Calculated properties

Task: estimate the DFT (r2SCAN) result for LiZnBO3 (space group Cc, monoclinic).
Answer: crystallographic density D_x 3.60 g/cm3, energy relative to competing phases -1 meV per atom and cohesive energy (E_coh) 5.22 eV atom⁻¹

Task: estimate the r²SCAN+rVV10 result for VTcCl6 (space group C2, monoclinic).
Answer: calculated E_g^dir 0.92 eV

Task: estimate the r²SCAN+U result for MgNi2O5 (space group P-1, triclinic).
Answer: calculated E_g^dir 1.28 eV

Q: What does DFT (PBE) give for TbDy2O3Cl3 (space group Cmme)?
A: The cell volume per atom is 17.2 Å^3/atom.